r²SCAN+rVV10 run on wurtzite AlSb in #186 finished: average on-site force constant of Al = 133 N/m, average on-site force constant of Sb = 147 N/m
r²SCAN run on CoEuOS in #186 finished: average on-site force constant of Eu = 132 N/m, average on-site force constant of Co = 142 N/m, average on-site force constant of O = 149 N/m, average on-site force constant of S = 125 N/m
r²SCAN run on ordered ZnTe0.2Se0.8 in #119 finished: average on-site force constant of Zn = 95 N/m, average on-site force constant of Te = 142 N/m, average on-site force constant of Se = 134 N/m
r²SCAN run on AuRb3Ge4 in #59 finished: average on-site force constant of Rb = 23 N/m, average on-site force constant of Au = 81 N/m, average on-site force constant of Ge = 106 N/m
r²SCAN run on rhombohedral GaLaO3 finished: average on-site force constant of La = 183 N/m, average on-site force constant of Ga = 281 N/m, average on-site force constant of O = 174 N/m
r²SCAN+U run on BiFe2InO6 in R3 finished: average on-site force constant of Bi = 181 N/m, average on-site force constant of Fe = 230 N/m, average on-site force constant of In = 223 N/m, average on-site force constant of O = 163 N/m
r²SCAN run on ZrCuF6 in #2 finished: average on-site force constant of Cu = 225 N/m, average on-site force constant of Zr = 455 N/m, average on-site force constant of F = 120 N/m
r²SCAN run on YN in #194 finished: average on-site force constant of Y = 231 N/m, average on-site force constant of N = 160 N/m